Computed values

Q: What does transition-state theory on rev-vdW-DF2//r2SCAN+rVV10 give for HfCl4 adsorbed on a full inhibitor layer of butanethiol (bound by BuSH → C4H9S* + ½ H2; 5.6 per nm²) on clean TiN (100) facet (at a gas pressure of 10 Pa, in a 1.78 nm² simulation cell) (remark: not checked against measurements; the reference layer relaxed to a lower form; with estimated vibrations)?
A: The log10 of the equilibrium fractional coverage by the intact molecule, ignoring reactions (250 °C) is -10.7.

Task: estimate the transition-state theory on r2SCAN+rVV10 result for RuO4 adsorbed on a full inhibitor layer of (dimethylamino)dimethyl(octyl)silane (bound by SiMe2(nOct)(NMe2) + H* → SiC10H23* + C2H7N; 0.7 per nm²) on methylated amorphous SiO2 (a model of SiOCH), with 2.8 Si-CH3 and 1.4 OH per nm² (1.45 nm² cell, gas at 10 Pa) (remark: not checked against measurements; one patch of a glass that a learned potential made; the slab may have a lower form; with estimated vibrations).
Answer: log10 of the equilibrium fractional coverage by the intact molecule, ignoring reactions (250 °C) -8.0

Task: estimate the transition-state theory on r2SCAN+rVV10 result for tetrakis(dimethylamido)molybdenum adsorbed on a full inhibitor layer of aniline (bound by aniline → C6H6N* + ½ H2; 2.0 per nm²), less one molecule per cell, on pristine W(110) (at a gas pressure of 10 Pa, in a 1.48 nm² simulation cell) (remark: not checked against measurements; with estimated vibrations).
Answer: log10 of the equilibrium fractional coverage by the intact molecule, ignoring reactions (250 °C) 0.0

Task: estimate the transition-state theory on optB88-vdW//r2SCAN+rVV10 result for (cyclopentadienyl)tris(dimethylamido)hafnium adsorbed on amorphous Ta2O5 surface bearing 4.7 OH groups per nm² (at a gas pressure of 10 Pa, in a 1.27 nm² simulation cell) (remark: not checked against measurements; one patch of a glass that a learned potential made; the slab has a lower form).
Answer: log10 of the equilibrium fractional coverage by the intact molecule, ignoring reactions (250 °C) -0.2

Task: estimate the transition-state theory on optB88-vdW//r2SCAN+rVV10 result for MoOCl4 adsorbed on a full inhibitor layer of trimethoxy(propyl)silane (bound by Si(nPr)(OMe)3 → SiC5H13O2* + CH2O* + ½ H2; 2.0 per nm²), less one molecule per cell, on pristine Mo(110) (at a gas pressure of 10 Pa, in a 1.54 nm² simulation cell) (remark: not checked against measurements; its electronic state is in doubt; with estimated vibrations).
Answer: log10 of the equilibrium fractional coverage by the intact molecule, ignoring reactions (400 °C) 0.0

Q: What does transition-state theory on HSE06-D3(BJ)//r2SCAN+rVV10 give for H2O adsorbed on a full inhibitor layer of acetylacetone (enol) (bound by Hacac + NH2* → C5H7O2* + NH3; 3.4 per nm²) on amorphous Si3N4 with 4.3 NH2 and 4.3 NH per nm² (1.16 nm² cell, gas at 10 Pa) (remark: r2SCAN+rVV10 missed its lab check on layers' densities and losses; one patch of a glass that a learned potential made; the slab has a lower form)?
A: The log10 of the equilibrium fractional coverage by the intact molecule, ignoring reactions (250 °C) is -8.1.

Task: estimate the transition-state theory on rev-vdW-DF2//r2SCAN+rVV10 result for MoO2Cl2 adsorbed on a full inhibitor layer of dichlorodimethylsilane (bound by SiMe2Cl2 + H* → SiC2H6Cl* + HCl; 3.6 per nm²), less one molecule per cell, on amorphous Al2O3 surface bearing 7.2 OH groups per nm² (at a gas pressure of 10 Pa, in a 1.11 nm² simulation cell) (remark: not checked against measurements; one patch of a glass that a learned potential made; the slab has a lower form; with estimated vibrations).
Answer: log10 of the equilibrium fractional coverage by the intact molecule, ignoring reactions (400 °C) -9.3

Q: What does transition-state theory on r2SCAN+rVV10 give for tetrakis(dimethylamido)hafnium adsorbed on a full inhibitor layer of aniline (bound by aniline → C6H6N* + ½ H2; 1.9 per nm²) on pristine Ru(0001) (at a gas pressure of 10 Pa, in a 1.57 nm² simulation cell) (remark: not checked against measurements; with estimated vibrations)?
A: The log10 of the equilibrium fractional coverage by the intact molecule, ignoring reactions (250 °C) is -7.6.

Task: estimate the transition-state theory on rev-vdW-DF2//r2SCAN+rVV10 result for HfCl4 adsorbed on a full inhibitor layer of butylphosphonic acid (bound by BuPO3H2 → PC4H10O3* + ½ H2; 5.4 per nm²), less one molecule per cell, on pristine Cu(111) (at a gas pressure of 10 Pa, in a 1.48 nm² simulation cell) (remark: not checked against measurements; the adsorbed precursor has a lower state, perhaps behind a barrier; the reference layer relaxed to a lower form; with estimated vibrations).
Answer: log10 of the equilibrium fractional coverage by the intact molecule, ignoring reactions (250 °C) -11.0

Q: What does transition-state theory on optB88-vdW//r2SCAN+rVV10 give for thiophene adsorbed on amorphous HfO2 surface bearing 6.7 OH groups per nm² (at a gas pressure of 10 Pa, in a 1.19 nm² simulation cell) (remark: not checked against measurements; one patch of a glass that a learned potential made)?
A: The log10 of the equilibrium fractional coverage by the intact molecule, ignoring reactions (250 °C) is -4.6.